ScAgS2 in Pnma, No. 62
functional: r2SCAN
mean atomic volume: 20 A^3/atom

Co3BiC9O9 in P63mc, No. 186, scheme: MBD-FI, parts: molecules
functional: HSE06+MBD-FI (on r2SCAN+rVV10's structures)
lattice energy in HSE06+MBD-FI: 108.0 kJ/mol

Sn4Zr3HfO12 in P1, No. 1
functional: HSEsol
net magnetic moment μ: 0.0 μB/atom

MgCaSiS4 in Pnma, No. 62
functional: an estimate of Ce³⁺'s light (r2SCAN+U ΔSCF and a learned potential's force constants, scaled to measurement)
estimated Ce³⁺ 5d→4f emission energy: 2.55 eV

SnTiBa3S7(11-20) surface in P63, No. 173
functional: r2SCAN+rVV10
surface formation energy: 0.6 J/m²

HgMg3Se4 in Pm-3m, No. 221
functional: HSE06
computed band gap: 0.0 eV

In15IrSb16 in I-4m2, No. 119
functional: r2SCAN+rVV10
net magnetic moment μ: 0.0 μB/atom

Y2CaSb2Te in I4/mmm, No. 139
functional: r2SCAN+rVV10
modulus of rigidity (G): 37 GPa
Young's modulus E: 91 GPa